According to r2SCAN+rVV10, monoclinic KH$_{2}$Br$_{3}$ in C2/c has a formation energy of -0.82 eV per atom.

According to r2SCAN, orthorhombic AlTaO$_{4}$ in Pbcn (remark: without LO-TO splitting) has a highest phonon wavenumber at q = 0 (without LO–TO splitting) of 870 cm^-1.

According to r2SCAN, tetragonal PrHF$_{2}$ in I4/mmm has a formation energy of -3.02 eV per atom.

At the DD-RSH-CAM with spin-orbit coupling level, orthorhombic Na$_{2}$Ca$_{3}$AuSb$_{3}$ in Amm2 shows a computed smallest vertical gap relative to the band gap E$_{g}$, both from DD-RSH-CAM of 0.00 eV.